{"compound": "Pr3TiBi5", "space_group": "P63/mcm", "method": "r2SCAN+rVV10", "K_0 [GPa]": 62}
{"compound": "BaRuGe4", "space_group": "I4/mcm", "method": "DFT-r2SCAN", "K_0 [GPa]": 66}
{"compound": "Ni2ZnGa", "space_group": "Fm-3m", "system": "spin-paired calculation", "method": "DFT-r2SCAN", "K_0 [GPa]": 175}
{"compound": "EuOs4B4", "space_group": "P42/n", "method": "DFT-r2SCAN", "K_0 [GPa]": 260}
{"compound": "Ni2TaGa", "space_group": "Fm-3m", "method": "DFT-r2SCAN", "K_0 [GPa]": 214}
{"compound": "Na4CuAuBi2", "space_group": "C2/m", "method": "r2SCAN+rVV10", "K_0 [GPa]": 28}
{"compound": "AlU3O6(OH)6", "space_group": "R-3", "method": "r2SCAN+U", "K_0 [GPa]": 39}
{"compound": "GdAu", "space_group": "Pm-3m", "method": "DFT-r2SCAN", "K_0 [GPa]": 90}
{"compound": "TlTaSe3", "space_group": "Pnma", "method": "r2SCAN+rVV10", "K_0 [GPa]": 36}
{"compound": "Li7Sn2", "space_group": "Cmmm", "method": "DFT-r2SCAN", "K_0 [GPa]": 29}
{"compound": "Y2RhPtGa2", "space_group": "Pmn21", "method": "DFT-PBE", "K_0 [GPa]": 111}
{"compound": "Pa3Ni2", "space_group": "R-3", "method": "DFT-r2SCAN", "K_0 [GPa]": 116}
{"compound": "Sc2Pt3Ge2", "space_group": "Pbam", "method": "DFT-r2SCAN", "K_0 [GPa]": 165}
{"compound": "Cs2K2AuBi", "space_group": "P-6m2", "method": "r2SCAN+rVV10", "K_0 [GPa]": 14}
{"compound": "UVN3", "space_group": "Pnma", "method": "DFT-r2SCAN", "K_0 [GPa]": 253}
{"compound": "CePtIn", "space_group": "P-62m", "method": "DFT-PBE", "K_0 [GPa]": 95}
{"compound": "CdVO3Cl", "space_group": "C2/m", "method": "r2SCAN+rVV10", "K_0 [GPa]": 85}
{"compound": "ScNi4In", "space_group": "F-43m", "method": "DFT-r2SCAN", "K_0 [GPa]": 164}
{"compound": "Na2Gd2HgO5", "space_group": "P21/m", "method": "DFT-r2SCAN", "K_0 [GPa]": 62}
{"compound": "LiIr2Al", "space_group": "Fm-3m", "method": "DFT-PBE", "K_0 [GPa]": 189}
{"compound": "Eu2H3Cl", "space_group": "P-3m1", "method": "DFT-r2SCAN", "K_0 [GPa]": 44}
{"compound": "LaCeOs4", "space_group": "R-3m", "method": "DFT-r2SCAN", "K_0 [GPa]": 205}
{"compound": "LaRhGe", "space_group": "Pnma", "method": "DFT-r2SCAN", "K_0 [GPa]": 100}
{"compound": "Ce2Co3Al", "space_group": "R-3m", "method": "DFT-PBE", "K_0 [GPa]": 116}